{"compound": "Cs3MnO4", "space_group": "I-42m", "system": "on the lattice of Cs3ReO4", "method": "mTASK", "remark": "doubtful", "mean electron effective mass [m_e]": 6.51}
{"compound": "NiPd2Fe", "space_group": "P4/mmm", "system": "+2% (001) biaxial strain", "method": "MACE-MPA-0 (machine-learned potential)", "volume [Å³/atom]": 14}
{"compound": "Fe7Al", "space_group": "Fm-3m", "system": "keeping the Ni7Al lattice", "method": "r2SCAN meta-GGA", "calculated band gap [eV]": 0.0}
{"compound": "Ir7Ga", "space_group": "Fm-3m", "method": "GFN1-xTB (tight binding)", "volume [Å³/atom]": 15}
{"compound": "BaPdGa6", "space_group": "P4/mmm", "method": "r2SCAN meta-GGA", "lattice constant a [Å]": 4.475, "lattice constant c [Å]": 8.078, "density [g/cm³]": 6.798, "mean distance to the nearest neighbour [Å]": 2.698, "shortest distance from Ga to its first shell of neighbours [Å]": 2.572, "longest distance from Ga to its first shell of neighbours [Å]": 2.666}
{"compound": "CrIn", "space_group": "P4/nmm", "method": "MACE-MPA-0 (machine-learned potential)", "remark": "not the ground state", "volume [Å³/atom]": 19}
{"compound": "Al4N2AsSb", "space_group": "P3m1", "system": "at 20 GPa", "method": "PBEsol+D3(BJ)", "density of states within about 0.2 eV of the Fermi level [states/eV per atom]": 0.239}
{"compound": "ZnAg2Mn2O6", "space_group": "R-3", "method": "DFT (PBEsol)", "formation energy [eV/atom]": -1.2}
{"compound": "Zn2Sn2GeO8", "space_group": "C2/m", "method": "mBJ", "remark": "doubtful", "hole mass (harmonic mean over directions) [m_e]": 3.024}
{"compound": "AuSn4InSb4", "space_group": "P2", "method": "DFT (PBEsol)", "volume [Å³/atom]": 26}
{"compound": "Ag4Cu3", "space_group": "I4/mmm", "method": "r2SCAN meta-GGA", "calculated band gap [eV]": 0.0}
{"compound": "Sc4Pt3Zn", "space_group": "P4/mmm", "system": "-1.6% (001) biaxial strain", "method": "r2SCAN meta-GGA", "remark": "doubtful", "energy relative to the unstrained cell [meV/atom]": 6.631}
{"compound": "Al2STe2", "space_group": "Imm2", "method": "mBEEF", "volume [Å³/atom]": 31}
{"compound": "Sc4SeSTe4", "space_group": "Pm", "method": "r2SCAN+D3(BJ)", "mean electron effective mass [m_e]": 0.52}
{"compound": "IrMn", "space_group": "P4/mmm", "method": "r2SCAN meta-GGA", "density of states within about 0.4 eV of the Fermi level [states/eV per atom]": 1.107, "largest spin moment on one atom [μB]": 3.450}
{"compound": "Zr4N3", "space_group": "R3m", "method": "DFT-LDA", "remark": "doubtful: the average over energy may be far from the value at the Fermi level itself, and can even change the other way", "density of states within about 0.2 eV of the Fermi level [states/eV per atom]": 0.637}
{"compound": "LaCrCl2F4", "space_group": "I4/mmm", "system": "-1% (001) biaxial strain", "method": "r2SCAN+rVV10", "volume [Å³/atom]": 22}
{"compound": "FeNiSe", "space_group": "P-3m1", "method": "rSCAN", "net magnetic moment [μB/atom]": 1.2}
{"compound": "CuCr5Se8", "space_group": "F-43m", "system": "+1.2% (001) biaxial strain", "method": "DFT (PBEsol)", "volume [Å³/atom]": 20}
{"compound": "SrMnP", "space_group": "P4/nmm", "method": "HSE06 hybrid DFT", "net magnetic moment [μB/atom]": 1.3}
{"compound": "MnPt3Ni12", "space_group": "P4/mmm", "method": "BEEF-vdW", "remark": "doubtful: it includes the strain energy of another functional's geometry", "formation energy [eV/atom]": 0.0}
{"compound": "Zr2ZnAl", "space_group": "Pmmm", "method": "DFT-LDA", "density of states within about 0.2 eV of the Fermi level [states/eV per atom]": 0.674, "mean Fermi velocity [10⁵ m/s]": 3.756}
{"compound": "MoNi5", "space_group": "P-62m", "method": "EAM (force field)", "volume [Å³/atom]": 12}
{"compound": "TaNi3AlGa", "space_group": "Pmma", "method": "DFT (PBEsol)", "volume [Å³/atom]": 12}